First-principles data

Task: estimate the PET-OMAD-S (machine-learned potential) result for YAsTe (Pnma) (+4.5% [001]/[100] shear strain) (remark: doubtful: the cells may differ in a second way, such as a distortion that only some of them made, so their differences needn't come from the stated change).
Answer: strain energy 3.128 meV/atom and shear stress component 1.440 GPa

Task: estimate the PET-OMat-S (machine-learned potential) result for AlAg₃ (Pm-3m).
Answer: enthalpy of formation -0.06 eV/atom

Q: What does HSE12 give for HfNbGe2 (P-6m2) (at 5 GPa)?
A: The calculated band-gap energy is 0.00 eV.

Q: What does DFT-HSE06 give for AlBNP (C2/m) (remark: doubtful: it includes the strain energy of another functional's geometry)?
A: The enthalpy of formation is -0.67 eV/atom.

Q: What does DFT-r2SCAN give for YCoAl₂ (Cmcm)?
A: The θ_D from the mean sound velocity is 418.1 K.

Task: estimate the vdW-DF-cx result for SbSe₂ (R-3m) (remark: doubtful: it includes the strain energy of another functional's geometry).
Answer: enthalpy of formation -0.15 eV/atom

Q: What does DFT (LDA) give for Sr2Zn4Ga3Sn (P-4m2) (remark: doubtful: it includes the strain energy of another functional's geometry)?
A: The enthalpy of formation is -0.37 eV/atom.

Task: estimate the DFT-PBEsol result for Y₃Ir (Cmcm) (lattice fixed to that of Y₃Ni) (remark: doubtful: the average over energy may be far from the value at the Fermi level itself, and can even change the other way).
Answer: density of electronic states g(E) within roughly 0.2 eV on either side of the Fermi level 1.217 states/eV per atom

Q: What does DFT-PBEsol give for RhCo6Pt (P4/mmm) (-4.5% biaxial strain in the (100) plane, other dimensions held)?
A: The calculated band-gap energy is 0.00 eV.

Q: What does DFT-r2SCAN give for Cs₂CrClBr₅ (I4mm) (under biaxial strain of -2.4% in the (001) plane)?
A: The calculated band-gap energy is 0.00 eV.

Task: estimate the DFT-r2SCAN result for Al₈NAs₄Sb₃ (R3m).
Answer: enthalpy of formation -0.35 eV/atom

Q: What does MACE-MPA-0 (machine-learned potential) give for NiNb₄ (C2/m)?
A: The atomic volume is 16.9 Å³/atom.

Task: estimate the DFT-r2SCAN result for YRu₃AlSn (P6₃/mmc) (under biaxial strain of +1.2% in the (0001) plane).
Answer: density of electronic states g(E) within roughly 0.4 eV on either side of the Fermi level 1.030 states/eV per atom, strain energy 3.927 meV/atom and average in-plane stress (tensile positive) 2.924 GPa

Q: What does DFT-r2SCAN give for a sheet of CdSnSeTe?
A: The cell parameter a is 4.411 angstrom, the average nearest-neighbor distance is 2.769 angstrom, the thickness t measured between outermost atomic centres is 5.096 angstrom, the distance from tellurium to the closest atom in its first coordination shell is 2.712 angstrom and the distance from Te to its farthest first-shell neighbor is 2.712 angstrom.

Q: What does r2SCAN-L give for TiVCo₄ (F-43m)?
A: The net spin moment is 1.05 Bohr magnetons per atom.

Q: What does r2SCAN-L give for Ba₂SiO₄ (P2₁/m) (remark: doubtful)?
A: The hole conductivity effective mass (directional harmonic mean) is 4.803 m_0.

Task: estimate the DFT-PBEsol result for BaCuSi₂ (Cmcm).
Answer: lowest zone-center optical phonon frequency (negative if imaginary) 49.23 cm^-1

Task: estimate the DFT-PBEsol result for WTi₂Se₆ (P-31m).
Answer: R(589 nm) 52.62 %, n at 589 nm 2.859, extinction coefficient κ (λ = 589 nm) 3.041, n at 193 nm 1.498 and extinction coefficient κ (λ = 193 nm) 1.421

Task: estimate the SOGGA result for Ba₄CuAgAu₂O₈ (I4/mmm).
Answer: density of electronic states g(E) within roughly 0.4 eV on either side of the Fermi level 0.730 states/eV per atom

Task: estimate the DFT-r2SCAN result for Pu2SOH2 (P-4m2).
Answer: density of electronic states g(E) within roughly 0.2 eV on either side of the Fermi level 0.514 states/eV per atom, spin polarisation near the Fermi level 99.69 % and maximum local spin moment 5.009 μB

Task: estimate the PET-MAD-S 1.6 (machine-learned potential) result for ordered Sn₀.₅Ge₀.₃Si₀.₂ (Imm2).
Answer: enthalpy of formation 0.10 eV/atom

Q: What does MS1 give for Zr3MoC4 (I4/mmm)?
A: The calculated band-gap energy is 0.00 eV.

Task: estimate the SCAN+rVV10 result for SrCaSSe (R3m).
Answer: calculated smallest direct gap 3.255 eV

Q: What does HSE12s give for BaAg₂SnSe₂Te₂ (Fmm2)?
A: The calculated smallest direct gap is 1.127 eV.

Q: What does r2SCAN+rVV10 give for NiRuCu₃ (Imm2) (remark: doubtful: it includes the strain energy of another functional's geometry)?
A: The enthalpy of formation is 0.15 eV/atom.

Task: estimate the PBE0 result for ordered Mg₀.₂₅Hg₀.₂₅Zn₀.₅Te (R3m).
Answer: calculated band-gap energy 1.95 eV

Q: What does HSE06+D3 give for ordered TiI₂.₅Br₀.₅ (Amm2) (under biaxial strain of +2% in the (001) plane)?
A: The atomic volume is 37.5 Å³/atom.

Q: What does DFT-r2SCAN give for ZnGeAs₂ (Pmm2)?
A: The energy relative to the ordered I-42d structure is 26.92 meV/atom.

Task: estimate the SevenNet-l3i5 (machine-learned potential) result for PbZn₅S₄Te₂ (R3).
Answer: isotropic shear modulus μ (Hill approximation) 15.91 GPa, VRH-averaged elastic modulus E 43.08 GPa, elastic modulus C11 73.40 GPa, elastic modulus C12 42.75 GPa, elastic modulus C13 33.41 GPa and elastic modulus C33 75.99 GPa

Task: estimate the vdW-DF-cx result for Ti₃PtS₈ (R-3m) (under 4.5 GPa pressure) (remark: doubtful: the gap is so narrow that the bands may be crossed or inverted).
Answer: calculated band-gap energy 0.07 eV

As measured, As2Te3 (amorphous) has an optical gap of 0.83 eV (300 K, liquid quenched).
Q: What does r2SCAN+D3(BJ) give for As₂Te₃ (Pnma)?
A: The calculated band-gap energy is 0.33 eV.

Task: estimate the DFT-r2SCAN result for LaFeCN (P4/nmm) (under 20 GPa pressure).
Answer: atomic volume 11.2 Å³/atom